DFT results

Compound & Symmetry & System & Functional & Remark & Result \\
\hline
Yb$_4$Mg$_3$H$_{14}$ & P$\bar{6}$2m & conduction electrons & HSE06 with spin–orbit coupling & - & Seebeck coefficient at 600 K (doping 1e+18 per cm³) -681 μV/K; Seebeck coefficient at 600 K (doping 1e+19 per cm³) -482 μV/K; Seebeck coefficient at 600 K (doping 1e+20 per cm³) -286 μV/K; Seebeck coefficient at 600 K (doping 1e+21 per cm³) -106 μV/K \\
WC-type NbN & P$\bar{6}$m2 & p-type carriers & r2SCAN with spin–orbit coupling & The undoped crystal's own electrons and holes change the coefficient by 10 μV/K or more up to 10²⁰ per cm³ at 300 K, up to 10²¹ at 600 K and up to 10²¹ at 900 K, and the second set's often at heavier doping and lower temperature too. Those values hang on the overlap, and on giving electrons and holes the same relaxation time. r2SCAN can close a real gap. HSE06 gives these bands no gap & Seebeck coefficient at 600 K (doping 1e+18 per cm³) 49 μV/K; Seebeck coefficient at 600 K (doping 1e+19 per cm³) 50 μV/K; Seebeck coefficient at 600 K (doping 1e+20 per cm³) 54 μV/K; Seebeck coefficient at 600 K (doping 1e+21 per cm³) 72 μV/K \\
CaNbO$_4$ & P$\bar{1}$ & p-type carriers & HSE06 with spin–orbit coupling & The holes are so heavy that they may hop rather than move in bands, which the calculation assumes & Seebeck coefficient at 600 K (doping 1e+18 per cm³) 793 μV/K; Seebeck coefficient at 600 K (doping 1e+19 per cm³) 595 μV/K; Seebeck coefficient at 600 K (doping 1e+20 per cm³) 396 μV/K; Seebeck coefficient at 600 K (doping 1e+21 per cm³) 192 μV/K \\
Sb2O2(SO4) & P21212 & holes & HSE06 with spin–orbit coupling & - & Seebeck coefficient at 600 K (doping 1e+18 per cm³) 761 μV/K; Seebeck coefficient at 600 K (doping 1e+19 per cm³) 562 μV/K; Seebeck coefficient at 600 K (doping 1e+20 per cm³) 364 μV/K; Seebeck coefficient at 600 K (doping 1e+21 per cm³) 165 μV/K \\
K$_3$Ta(O$_2$)$_4$ & I$\bar{4}$2m & conduction electrons & r2SCAN with spin–orbit coupling & - & Seebeck coefficient at 600 K (doping 1e+18 per cm³) -726 μV/K; Seebeck coefficient at 600 K (doping 1e+19 per cm³) -528 μV/K; Seebeck coefficient at 600 K (doping 1e+20 per cm³) -332 μV/K; Seebeck coefficient at 600 K (doping 1e+21 per cm³) -153 μV/K \\
Sr2InGaO5 & Cmc21 & electrons & r2SCAN with spin–orbit coupling & - & Seebeck coefficient at 600 K (doping 1e+18 per cm³) -442 μV/K; Seebeck coefficient at 600 K (doping 1e+19 per cm³) -249 μV/K; Seebeck coefficient at 600 K (doping 1e+20 per cm³) -92 μV/K \\
Y$_2$OS$_2$ & P2$_1$/c & p-type carriers & r2SCAN with spin–orbit coupling & - & Seebeck coefficient at 600 K (doping 1e+18 per cm³) 664 μV/K; Seebeck coefficient at 600 K (doping 1e+19 per cm³) 467 μV/K; Seebeck coefficient at 600 K (doping 1e+20 per cm³) 276 μV/K; Seebeck coefficient at 600 K (doping 1e+21 per cm³) 120 μV/K \\
HgZnSe2 & I-42d & holes & r2SCAN with spin–orbit coupling & The undoped crystal's own electrons and holes change the coefficient by 10 μV/K or more up to 10¹⁸ per cm³ at 600 K and up to 10¹⁹ at 900 K, and the second set's often at heavier doping and lower temperature too. Those values, of which some even have their sign reversed, hang on the gap, and on giving electrons and holes the same relaxation time. r2SCAN usually makes a gap too narrow. HSE06 gives these bands a gap of 0.92 eV & Seebeck coefficient at 600 K (doping 1e+18 per cm³) 339 μV/K; Seebeck coefficient at 600 K (doping 1e+19 per cm³) 397 μV/K; Seebeck coefficient at 600 K (doping 1e+20 per cm³) 216 μV/K; Seebeck coefficient at 600 K (doping 1e+21 per cm³) 94 μV/K \\
CdAl4Sb4S & R3m & electrons & HSE06 with spin–orbit coupling & - & Seebeck coefficient at 600 K (doping 1e+18 per cm³) -377 μV/K; Seebeck coefficient at 600 K (doping 1e+19 per cm³) -192 μV/K; Seebeck coefficient at 600 K (doping 1e+20 per cm³) -70 μV/K \\
Ba2CuO2Cl & R-3m & electrons & HSE06 with spin–orbit coupling & - & Seebeck coefficient at 600 K (doping 1e+18 per cm³) -713 μV/K; Seebeck coefficient at 600 K (doping 1e+19 per cm³) -515 μV/K; Seebeck coefficient at 600 K (doping 1e+20 per cm³) -318 μV/K; Seebeck coefficient at 600 K (doping 1e+21 per cm³) -130 μV/K \\
double perovskite LiLa$_2$SbO$_6$ & - & conduction electrons & HSE06 with spin–orbit coupling & - & Seebeck coefficient at 600 K (doping 1e+18 per cm³) -554 μV/K; Seebeck coefficient at 600 K (doping 1e+19 per cm³) -357 μV/K; Seebeck coefficient at 600 K (doping 1e+20 per cm³) -172 μV/K; Seebeck coefficient at 600 K (doping 1e+21 per cm³) -48 μV/K \\
Na$_2$ZnSiO$_4$ & Pc & p-type carriers & r2SCAN with spin–orbit coupling & The holes are so heavy that they may hop rather than move in bands, which the calculation assumes & Seebeck coefficient at 600 K (doping 1e+18 per cm³) 823 μV/K; Seebeck coefficient at 600 K (doping 1e+19 per cm³) 625 μV/K; Seebeck coefficient at 600 K (doping 1e+20 per cm³) 427 μV/K; Seebeck coefficient at 600 K (doping 1e+21 per cm³) 231 μV/K \\